Calculated properties

Crystal; Symmetry; System; Method; Result; lab value
TiP-type zirconium monoarsenide; -; starting from the P63/mmc structure; HSE03+SOC; density of states within about 0.2 eV of the Fermi energy 0.250 states/eV per atom; -
B33 HfNi; No. 63; -; r2SCAN; "density of states within about 0.2 eV of the Fermi energy 0.573 states/eV per atom; Fermi-surface average of vF 3.558 10⁵ m/s"; -
MnFe₃; No. 194; -; PBEsol+SOC; "density of states within about 0.2 eV of the Fermi energy 1.187 states/eV per atom; maximum local spin moment 3.393 μ_B; magnitude of the largest atomic orbital magnetic moment 0.060 μ_B"; -
BaCuGe; No. 187; -; PBEsol; "density of states within about 0.2 eV of the Fermi energy 0.832 states/eV per atom; Fermi-surface average of vF 3.493 10⁵ m/s; directionally averaged bare plasma frequency 4.190 eV; intraband plasma energy for polarisation parallel to the basal plane 5.011 eV; unscreened plasma frequency along c 1.563 eV; product of resistivity and electron mean free path, averaged over directions 16.21 10⁻¹⁶ Ω m²"; -
Zn3Sn2Te5; C2/m; -; TASK; density of states within about 0.2 eV of the Fermi energy 0.189 states/eV per atom; -
WV2S5Te; Cm; on the lattice of WMo2S5Te; HSE06+D3(BJ); "density of states within about 0.2 eV of the Fermi energy 0.147 states/eV per atom; near-EF spin polarization -59.02 %; maximum local spin moment 1.052 μ_B"; -
MnCrAl; No. 129; -; optB88-vdW+SOC; density of states within about 0.2 eV of the Fermi energy 0.838 states/eV per atom; -
L12 Pt3In; Pm-3m; +1.5% uniaxial strain along [111]; HSE06; "density of states within about 0.2 eV of the Fermi energy 0.592 states/eV per atom; Fermi-surface average of vF 4.954 10⁵ m/s; strain energy 2.304 meV per atom; applied uniaxial stress (σ > 0 for tension) 3.284 GPa"; -
Hf₂In₂N; No. 166; at a pressure of 4 GPa; MS-B86bl; density of states within about 0.2 eV of the Fermi energy 0.362 states/eV per atom; -
ScPt₂In; No. 194; -; r2SCAN+D3(BJ)-ATM; density of states within about 0.2 eV of the Fermi energy 0.563 states/eV per atom; -
MgTiZn; No. 129; -; LDA; density of states within about 0.2 eV of the Fermi energy 0.667 states/eV per atom; -
lithium disulfide; No. 187; -; LDA; "density of states within about 0.2 eV of the Fermi energy 0.099 states/eV per atom; Fermi-surface average of vF 3.974 10⁵ m/s"; -
B19 WIr; No. 51; (100)-plane biaxial strain: +0.75%; r2SCAN; "density of states within about 0.2 eV of the Fermi energy 0.608 states/eV per atom; Fermi-surface average of vF 5.857 10⁵ m/s; strain energy 3.619 meV per atom; average in-plane normal stress (+ tensile, − compressive) 5.063 GPa"; -
A15 Nb₃In; -; (110)-plane biaxial strain: +0.5%; PBEsol; "density of states within about 0.2 eV of the Fermi energy 1.515 states/eV per atom; strain energy -0.372 meV per atom; average in-plane normal stress (+ tensile, − compressive) -0.208 GPa"; -
TaWTi₂C₄; No. 25; -; HSE06; density of states within about 0.2 eV of the Fermi energy 0.451 states/eV per atom; -
HfMo; No. 67; -; LDA; "density of states within about 0.2 eV of the Fermi energy 1.062 states/eV per atom; Fermi-surface average of vF 3.822 10⁵ m/s"; -
τ-MnAl; P4/mmm; -1.6% biaxial strain in the (110) plane; r2SCAN; "density of states within about 0.2 eV of the Fermi energy 0.499 states/eV per atom; Fermi-surface average of vF 5.387 10⁵ m/s; near-EF spin polarization -44.74 %; maximum local spin moment 2.819 μ_B; strain energy 4.341 meV per atom; average in-plane normal stress (+ tensile, − compressive) -3.337 GPa"; unstrained MnAl (τ, P4/mmm): ordered moment 1.94 μB (for Mn)
VCu₂Al; No. 225; -; r2SCAN; "density of states within about 0.2 eV of the Fermi energy 0.781 states/eV per atom; Fermi-surface average of vF 2.420 10⁵ m/s; near-EF spin polarization 62.97 %; maximum local spin moment 1.682 μ_B"; -
NiB₄; No. 166; (0001)-plane biaxial strain: -2%; LDA; "density of states within about 0.2 eV of the Fermi energy 0.163 states/eV per atom; strain energy 7.806 meV per atom; average in-plane normal stress (+ tensile, − compressive) -8.771 GPa"; -
Au₂Cu₃In; No. 189; -; PBEsol; "density of states within about 0.2 eV of the Fermi energy 0.335 states/eV per atom; directionally averaged bare plasma frequency 7.563 eV; intraband plasma energy for polarisation parallel to the basal plane 7.224 eV; unscreened plasma frequency along c 8.197 eV; product of resistivity and electron mean free path, averaged over directions 8.926 10⁻¹⁶ Ω m²; product of resistivity and electron mean free path in the ab plane 9.466 10⁻¹⁶ Ω m²"; -
Ba₂AlAu; No. 156; -; LDA; "density of states within about 0.2 eV of the Fermi energy 1.127 states/eV per atom; Fermi-surface average of vF 2.495 10⁵ m/s"; -
Si₇C; No. 8; -; LDA; density of states within about 0.2 eV of the Fermi energy 0.089 states/eV per atom; -
B2 TiRh; -; -; MS2; "density of states within about 0.2 eV of the Fermi energy 1.402 states/eV per atom; Fermi-surface average of vF 3.495 10⁵ m/s"; -
CoInSi; P21/m; +3% biaxial strain in the (010) plane; LDA; density of states within about 0.2 eV of the Fermi energy 0.540 states/eV per atom; -